Calculated properties

Q: What does r²SCAN give for tetragonal WCo5NiAl in P4/mmm, No. 123?
A: The magnetic moment per atom is 0.00 μB/atom.

Q: What does r²SCAN give for rhombohedral HoCuO2 in R-3m, No. 166?
A: The rigidity modulus is 37 GPa and the Young modulus is 102 GPa.

Task: estimate the r²SCAN result for trigonal Th2O2Se in P-3m1, No. 164.
Answer: bulk elastic modulus 132 GPa

Q: What does HSE give for rhombohedral CaMgS2 in R-3m, No. 166?
A: The cell volume per atom is 20.2 Å³ per atom.

Task: estimate the r2SCAN+rVV10 result for a (101) slab of monoclinic SnTe3 in C2/m, No. 12.
Answer: work function Φ 5.00 eV

Q: What does HSE give for tetragonal BeGa2SiN4 in I-4, No. 82?
A: The calculated E_g (direct) is 4.70 eV and the calculated E_g^SOC is 4.69 eV.

Q: What does r²SCAN give for a (010) slab of monoclinic Fe3Al4 in C2/m, No. 12?
A: The surface energy is 2.00 J m⁻².

Q: What does r²SCAN give for monoclinic La2AuAs4 in Pm, No. 6?
A: The cell volume per atom is 24.8 Å³ per atom.

Q: What does r²SCAN give for cubic PaCo5 in F-43m, No. 216?
A: The magnetic moment per atom is 1.04 μB/atom.

Task: estimate the HSE result for rhombohedral CdAl4P4Se in R3m, No. 160.
Answer: calculated E_g 2.26 eV

Q: What does HSE give for Ag3TaO4 in I-43m?
A: The calculated E_g (direct) is 1.24 eV and the calculated E_g^SOC is 1.23 eV.

Q: What does r2SCAN+rVV10 give for triclinic Hf7O11N2 in P1, No. 1?
A: The bulk elastic modulus is 237 GPa.

Q: What does r²SCAN give for hexagonal Mn2FeN3 in P6_3/mmc, No. 194?
A: The formation enthalpy is -0.40 eV per atom.

Q: What does r²SCAN give for a (201) slab of tetragonal CdZn2F6 in P4_2/mnm, No. 136?
A: The surface energy is 0.60 J m⁻².

Task: estimate the r²SCAN result for monoclinic Ra2BaLaPd4 in P2_1/m, No. 11.
Answer: energy relative to the most stable decomposition products 28 meV per atom, cohesive energy 3.76 eV per atom and DOS at E_F 0.45 per eV per atom

Q: What does r2SCAN+rVV10 give for triclinic Ge5O8(OH)4 in P-1, No. 2?
A: The rigidity modulus is 84 GPa and the Young modulus is 218 GPa.